non-crystalline Ga-Zn oxide of metal composition Ga:Zn = 1:1, O atom (bonded to 3 Ga and 1 Zn at 1.91 to 2.04 Å), defect-free, quenched sample 3 / LAK on r²SCAN geometries (remark: such values missed their lab check; a learned potential made the glass) / ¹⁷O C_Q: 1.04 MHz
reaction Ni(tmeda)Cl* + Al(CH3)3Cl* → Ni(tmeda)(CH3)Cl* + Al(CH3)2Cl* on Al-terminated NiAl(100), tmeda: tetramethylethylenediamine / harmonic transition-state theory on optB88-vdW//rev-vdW-DF2 (remark: the same calculation in rev-vdW-DF2 missed its lab check on barriers; a bond is so stretched that an adsorbate may be little more than its pieces; close to its periodic image, so may depend on the cell's size; the barrier may be far too high, as the path may not begin at the reactant's lowest pose; only an estimate, as no saddle converged) / log10(k_f/s⁻¹) at 200 °C, per site at unit coverages: 4.7 / log10(k_f/s⁻¹) at 300 °C, per site at unit coverages: 6.2 / log10(k_f/s⁻¹) at 400 °C, per site at unit coverages: 7.3 / 300 °C reverse rate constant per site at unit coverages, log10(k/s⁻¹): 7.5
h-BN (space group P6₃/mmc, hexagonal), complex of a N-on-B antisite and an Al-for-B substitution, at the measured lattice, charge -1, spin 1/2, about C1 symmetry, nucleus: N with 3 B at 1.43 to 1.48 Å, 1.48 Å from the atom with the most spin, the higher in isotropic coupling's size of 2 such / hybrid DFT (HSE06) (remark: this charge is never the stable one; a lower, rearranged state exists) / p-orbital spin population in the atom's PAW sphere: 0.022 electrons
clean amorphous Al₂O₃ surface, ligand transfer O* + NbCl5 → O-NbCl4* + Cl*, which hands Cl to a top Al atom (originally bonded to 3 O), 1.11 nm² cell / HSE06-D3(BJ)//r²SCAN+rVV10 (remark: not checked against measurements; a higher saddle may lie on the way; one patch of a glass that a learned potential made) / E_TS − E_separated reactants: -2.19 eV / barrier height for the reverse reaction: 0.35 eV
the sixth intermediate in the aqueous cleavage of the Si-N bond of Si(NH2)2(OH)-N(SiH3)2 (a cluster model of silicon nitride) by HF with H3PO4, 3 further explicit waters, etchant at 1 mol/L, its parts already together, associative path; at this point: adduct / B3LYP-D4/C-PCM / Si–N distance to the leaving group: 2.009 Å / Si-F bond length (entering group): 1.708 Å / ∠(new ligand–central atom–leaving group): 88 degrees
reaction Ru(acac)2(CO)2* → Ru(acac)(CO)2* + acac* on Al-terminated RuAl(100), acac: acetylacetonate / RPBE//rev-vdW-DF2 (remark: this method puts whole depositions too far uphill) / reaction energy for separately adsorbed reactants and products: -1.65 eV
amorphous GeS₂ network, reaction S-S + HBr → S-Br + H-S of one molecule with one S-S bond, at one 2.06 Å bond picked as typical, with the attacked S bonded to 1 S and 1 Ge, and the leaving S to 1 S and 1 Ge at an angle of 94° to the bond / PBE0-D3(BJ) on r²SCAN+rVV10 geometries (remark: the same calculation in r2SCAN+rVV10 missed its lab check on reaction energies; a learned potential made the glass) / reaction energy relative to the gas-phase molecule and the pristine glass (negative = exothermic): 0.12 eV
MoF₆ on Si-terminated Mo₃Si(110) with 8.9 preadsorbed Si atoms per nm², 1.35 nm² cell / rev-vdW-DF2 (remark: this method missed its lab check on clean surfaces) / adsorbate binding energy (negative = attractive): -1.69 eV / change in adsorption energy relative to the clean surface (positive = weaker binding): 0.29 eV
the reaction MoHCp(CO)3* → MoH(cyclo[CCHCHCHCH])(CO)3* + H* on Mo(110) precovered with 9.1 CO per nm², 1.75 nm² cell / RPBE//rev-vdW-DF2 (remark: the barrier may be too high, as the path starts above the reactants' lowest state; a lower path, on which other bonds change too, may exist; any barrier to entering the layer is left out) / energy of the activated complex relative to the reactant in the gas phase: 2.61 eV
non-crystalline Ga-Zn oxide of metal composition Ga:Zn = 5:1, mean spectrum of 8 random O atoms, defect-free, quenched sample 4, 1 eV broadening, energy scale calibrated to ZnO's measured peak / LAK with a full core hole on r²SCAN geometries (remark: not checked against measurements; a learned potential made the glass) / O K-edge XAS cross section at the maximum of the sole peak: 1.06 Mb
H/Ge(001)-(2×1), reaction AsH3(g) + H* → AsH2* + H2(g) (exchange with a surface group; the two bonds swap partners) at a surface Ge atom, 2.56 nm² cell / r²SCAN+rVV10 / d(As-Ge) of the new bond, product: 2.44 Å
GaN(10-10) surface with one terminal Ga-F bond per top-layer Ga and one terminal N-H bond per top-layer N, etch step *Ga + *NH + HCl(g) + H2O(g) → *Ga-Cl + *NH-H + H2O(g) (HCl splitting its H-Cl bond over Ga and NH, with H2O as the proton's relay), 0.99 nm² cell / r²SCAN+rVV10 (remark: the product has a lower form) / vacuum-aligned highest occupied level of the product slab, free of gaseous products: -8.24 eV / lowest unoccupied energy level of the slab relative to vacuum after the reaction step and removal of any gaseous product: -5.35 eV / outward surface dipole change per cell from before to after the step, with any gas-phase product removed: -0.09 e Å
In2O3 (Ia-3) with Se on 4.17% of the O sites (1.9×10²¹ cm⁻³), periodic array of neutral dopants, at the undoped r2SCAN lattice, no spin-orbit coupling / TASK on r²SCAN geometries (remark: not checked against measurements) / computed mean energy of the second-lowest impurity band in the gap above the valence band edge: 0.47 eV / computed minimum energy of the second-lowest defect band within the gap, measured from the valence-band edge: 0.42 eV / computed highest energy of the second in-gap impurity band from the bottom above the top of the valence band: 0.52 eV / electron occupancy of the next-to-lowest impurity band in the gap: 100 % / Se-projected weight of the second-lowest impurity band within the bandgap: 26 % / projection onto Se's neighbours of the second-lowest in-gap impurity band: 10 %
amorphous Al₂O₃ with one added Tl atom, charge +1, mean over cells / PBEsol on r²SCAN geometries (remark: not checked against measurements; a learned potential made the glass; a lower path may be missing; the glass settles at the lowest site, which raises the barrier) / E_m for migration 10 Å away from the lowest-energy site: 4.49 eV
β-Si₃N₄(0001) substrate with reactive-site densities of 6.0 NH₂/nm² and 6.0 NH/nm², reaction N-H* + Ni(iPr-amd)2 → N-Ni(iPr-amd)* + HiPr-amd (first ligand exchange; iPr-amd = N,N'-diisopropylacetamidinato), 1.50 nm² cell / rev-vdW-DF2//r²SCAN+rVV10 (remark: not checked against measurements; its electronic state is in doubt) / net reaction energy including product desorption, from separated reactants to separated products: 0.61 eV / desorption energy of the gaseous product: 0.74 eV
TiSi (space group Pnma, orthorhombic), chemical (antisite) disorder, long-range order parameter 0.90, where 1 is ordered and 0 random, begun with parallel moments, atoms at rest, averaged over directions / PBEsol + Kubo-Greenwood (remark: not checked against measurements; may be somewhat high, as the method gives the perfect crystal a resistivity too; the host has few or slow carriers, so it may be off severalfold; relaxed without spin) / residual electrical resistivity of the up-spin subband alone (initial moments taken as spin up): 340 μΩ cm / single-spin-channel residual resistivity ρ_0 (spin antiparallel to the initial magnetisation): 330 μΩ cm